Calculated properties

Co4Pd3 (C2/m), spin polarisation off by PBEsol -> lattice parameter a 10.87 angstrom, b-axis length 2.595 angstrom, c 6.310 angstrom, ρ 10.94 g/cm^3, ⟨dNN⟩ 2.422 angstrom